DFT results

α-cristobalite SiO2(101) with 4.9 single silanols per nm², band of the Hf-N stretch of N bonded to two C and Hf (mixed with the skeletal bend at N bonded to two C and Hf; rock of CH3 bonded to N; 2 modes per cell) at the reacting site after the step Ge-O-H* + Hf(NMe2)4 → Ge-O-Hf(NMe2)3* + HNMe2 (earlier: GeCl4 binds at O-H and loses Cl as HCl, then H2O replaces the grafted group's Cl with OH, releasing HCl (three times)), 1.6 nm² cell / rev-vdW-DF2 (remark: such values missed their lab check in r2SCAN+rVV10; the product may have lower forms) / mean harmonic wavenumber weighted by IR intensity 511 cm^-1
amorphous InGaZnO4 surface carrying 6.9 × 10¹⁴ OH/cm², band of the skeletal bend at N bonded to two C and Si (mixed with the skeletal bend at Si bonded to two C, N and O; one mode per cell) at the reacting site before the step O-H* + O-SiMe2(NMe2)* → (O)2SiMe2* + HNMe2 (earlier: SiMe2(NMe2)2 binds at O-H and loses NMe2 as HNMe2), lateral cell size 1.2 nm² / r2SCAN+rVV10 (remark: such values missed their lab check in r2SCAN+rVV10; one small patch, and a learned potential made the glass) / harmonic frequency 389 cm^-1 / ω_harm (D in place of H) 342 cm^-1
hydroxylated monoclinic HfO2(001), with 7.6 bridging OH per nm², band of the bend of OH bonded to two Hf (the highest in wavenumber of 3 such; 4 modes per cell), 1.1 nm² cell / r2SCAN+rVV10 (remark: such values missed their lab check in r2SCAN+rVV10) / mean harmonic wavenumber weighted by IR intensity 1108 cm^-1 / ω_harm (D in place of H) 801 cm^-1
zinc oxide (ZnO), substitutional silicon on the zinc site complexed with substitutional copper on the zinc site (Si(Zn)–Cu(Zn)), charge +2, C1 symmetry, local vibrational mode: the 4th highest of 4, mostly of atoms other than the defect's Si / DFT-r2SCAN (remark: its lab check passed, but had no case like this) / harmonic vibrational frequency 771 cm^-1 / ω_harm (defect ²⁸Si → ³⁰Si) 771 cm^-1